Computed values

With HSE06, we obtain for the Ti–C complex (Ti_Ga–C_O) in β-Ga2O3 a metastable (4+/3+) thermodynamic transition level above the valence band edge of 1.50 eV, a metastable (4+/3+) thermodynamic transition level below the conduction band edge of 2.68 eV, a metastable (3+/2+) thermodynamic transition level above the valence band edge of 2.38 eV, a metastable (3+/2+) thermodynamic transition level below the conduction band edge of 1.81 eV, a metastable (2+/+) thermodynamic transition level above the valence band edge of 1.60 eV and a metastable (2+/+) thermodynamic transition level below the conduction band edge of 2.59 eV.
With r2SCAN, we obtain for the H–vacancy complex (H_i–V_Sn) in rutile SnO2 in P42/mnm (remark: v_Sn–H_i can rearrange into a lower defect) a metastable (-/2-) thermodynamic transition level above the valence band edge of 0.88 eV.
Calculations on the Si–C complex (Si_N–C_N) in beta-Si3N4 with HSE06 (remark: the host may rearrange around C_N–Si_N(+4); C_N–Si_N(+4) may not be converged) yield a metastable (4+/3+) thermodynamic transition level above the valence band edge of 0.08 eV and a metastable (4+/3+) thermodynamic transition level below the conduction band edge of 5.69 eV.
With HSE06, we obtain for Li at an interstitial site (Li_i) in monoclinic HfO2 in P21/c a metastable (+/0) thermodynamic transition level above the valence band edge of 5.43 eV and a metastable (+/0) thermodynamic transition level below the conduction band edge of 0.26 eV.
Calculations on the Cu–Mg complex (Cu_i–Mg_Al) in sapphire (Al2O3) with r2SCAN (remark: Mg_Al–Cu_i can rearrange into a lower defect) yield a metastable (0/-) thermodynamic transition level above the valence band edge of 7.18 eV.
With r2SCAN, we obtain for the C–B complex (C_N–B_Al) in w-AlN (remark: B_Al–C_N(+3) has rearranged away from the named sites) a metastable (4+/3+) thermodynamic transition level above the valence band edge of -0.30 eV.
Calculations on N on the O site (N_O) in C-type Y2O3 with PBE0 yield a metastable (4+/3+) thermodynamic transition level above the valence band edge of 1.73 eV, a metastable (3+/2+) thermodynamic transition level above the valence band edge of 1.58 eV, a metastable (2+/+) thermodynamic transition level above the valence band edge of 2.45 eV and a metastable (+/0) thermodynamic transition level above the valence band edge of 1.86 eV.
Calculations on O on N's site next to Si on B's site in BN in F-43m with HSE06 yield a metastable (2+/+) thermodynamic transition level above the valence band edge of 4.28 eV, a metastable (2+/+) thermodynamic transition level below the conduction band edge of 1.52 eV, a metastable (+/0) thermodynamic transition level above the valence band edge of 3.60 eV and a metastable (+/0) thermodynamic transition level below the conduction band edge of 2.20 eV.